DFT results

At the r²SCAN level, Cu2In2TiS4 (space group P42/mcm) shows a net magnetization of 0.00 μB per atom.
According to r²SCAN, RbCoH3 (space group Pm-3m) has a net magnetization of 0.20 μB per atom.
At the a learned potential (on structures that it relaxed and DFT didn't) level, TiMn2 (space group R-3m) (ion: H, by: interstitial, directions: 1) shows a MLIP migration barrier of interstitial H along the lowest-energy path of 0.17 eV.
At the r²SCAN level, CuMnO(SO4) (space group C2/c) shows a maximum magnetic moment on an individual atom of 3.98 μB, a spontaneous magnetization of 0.51 T, an unsigned degree of spin polarisation at E_F of 100 % and an E(lowest non-FM order) − E(FM) of 7 meV per magnetic atom.